tetragonal ScMnCu4Zn2 (space group P4/mmm)
functional: r2SCAN
Mn quadrupolar coupling constant C_Q (absolute value): 8.72 MHz
highest nuclear quadrupole resonance frequency of manganese: 2.62 MHz
electric field gradient (EFG) V_zz at copper nuclei: 1.06 ×10²¹ V/m²
EFG asymmetry parameter η at the Cu site: 0.61
Cu quadrupolar coupling constant C_Q (absolute value): 5.62 MHz
highest nuclear quadrupole resonance frequency of copper: 2.98 MHz

Pd6PtAu2 (space group C2/m)
functional: r2SCAN
bare plasma frequency ω_pl: 4.69 eV
rms electron group velocity at E_F: 3.42 ×10⁵ m/s
ρ_0λ product: 10.4 ×10⁻¹⁶ Ω m²
minimum plasma energy ħω_p: 4.46 eV
maximum plasma energy ħω_p: 5.10 eV
ρλ along the most favorable axis: 9.39 ×10⁻¹⁶ Ω m²